DFT results

PET-OMat-S (machine-learned potential) run on CoNi3 in I4/mmm, no. 139 finished: shear modulus (Hill average) = 96.86 GPa, Young's modulus (Hill average) = 248.8 GPa, elastic constant C11 = 269.4 GPa, elastic constant C12 = 153.6 GPa, elastic constant C13 = 152.8 GPa, elastic constant C33 = 270.8 GPa
PET-MAD-S 1.6 (machine-learned potential) run on SrScPt2Ga2 in P-3m1, no. 164 finished: shear modulus (Hill average) = 32.17 GPa, Young's modulus (Hill average) = 85.25 GPa, elastic constant C11 = 162.1 GPa, elastic constant C12 = 88.03 GPa, elastic constant C13 = 47.07 GPa, elastic constant C33 = 91.69 GPa
PET-OMAD-S (machine-learned potential) run on Zr4SbC2As in P-6m2, no. 187 finished: shear modulus (Hill average) = 83.40 GPa, Young's modulus (Hill average) = 210.4 GPa, elastic constant C11 = 225.1 GPa, elastic constant C12 = 95.10 GPa, elastic constant C13 = 107.1 GPa, elastic constant C33 = 257.1 GPa
PBEsol run on Ti4AuZnC2 in P-6m2, no. 187 finished: shear modulus (Hill average) = 74.65 GPa, Young's modulus (Hill average) = 192.4 GPa, elastic constant C11 = 277.1 GPa, elastic constant C12 = 115.8 GPa, elastic constant C13 = 77.88 GPa, elastic constant C33 = 269.6 GPa